Computed values

Crystal; Case; Method; Remark; Result
amorphous HfO2 film with TaN(001) top and bottom electrodes; model's only Hf atom bonded to five O in the amorphous HfO2 in a stack; PBEsol on r2SCAN geometries; "atoms' shifts narrowly missed their lab check; one small model of the interface; the shift's zero is unsure by a few tenths of an eV; the frozen core made Hf's shifts 21% too large in test molecules"; initial-state Hf 4f binding-energy shift (relative to the mean line 3 to 5.5 Å from the metal in the amorphous HfO2) -0.40 eV
(100)-oriented orthorhombic Hf0.5Zr0.5O2 on amorphous Al2O3; model's only Hf atom bonded to six O in the orthorhombic Hf0.5Zr0.5O2 in a stack; PBEsol on HSE06 geometries; "atoms' shifts narrowly missed their lab check; one small model of the interface; the alloy is an ordered stand-in; the frozen core made Hf's shifts 21% too large in test molecules"; initial-state Hf 4f binding-energy shift (relative to the mean line inside the orthorhombic Hf0.5Zr0.5O2) -0.24 eV
a-HfO2 on monolayer WSe2; model's only Hf atom bonded to five O and one Se in the amorphous HfO2 in a stack; PBEsol on HSE06+D3(BJ) geometries; "atoms' shifts narrowly missed their lab check; one small model of the interface; the frozen core made Hf's shifts 21% too large in test molecules"; initial-state Hf 4f chemical shift referenced to the mean peak position inside the amorphous HfO2 layer -0.08 eV
amorphous HfO2 layer contacted on both sides by Ru(0001); model's only Hf atom bonded to five O and three Ru in the amorphous HfO2 in a stack; PBEsol on r2SCAN geometries; "atoms' shifts narrowly missed their lab check; one small model of the interface; the stack has a lower, rebuilt form; the shift's zero is unsure by a few tenths of an eV; the frozen core made Hf's shifts 21% too large in test molecules"; initial-state Hf 4f binding-energy shift (relative to the mean line 3 to 5.5 Å from the metal in the amorphous HfO2) 0.19 eV